Computed values

The Zr–Ti complex (Zr_Hf–Ti_Hf) in monoclinic HfO2 in P2_1/c (charge 0, atom: Zr with 7 O at 2.05 to 2.26 Å, part of the defect) was studied in HSE06 ΔSCF on r2SCAN geometries (remark: such values missed their lab check, which had only other elements), where its Zr 3d BE shift referenced to the zirconium-on-hafnium defect with charge 0 equals 0.06 eV.